Formula, Symmetry, Functional, Debye temperature derived from elastic moduli [K]
tetragonal ZnKRbO2, #107, PBEsol, 233.9
monoclinic MoNbGe4, #12, PBEsol, 514.6
trigonal KNa2At3, #164, PBEsol, 114.1
VMoC2, R3m, HSE12s, 881.2
monoclinic In5AsSb4, #8, PET-MAD-S 1.6+D3(BJ) (machine-learned potential), 200.0
orthorhombic NbHfN2, #51, PBEsol, 575.5
tetragonal Pd2PtHf, #123, PBEsol, 344.1
rhombohedral CdAg2GeCl6, #146, PBEsol, 171.5